compound; space group; theory; calculated band gap Eg [eV]
Mn-Co-Ga compound MnCo3Ga2; Cmmm, orthorhombic; DFT-HSE06; 0.00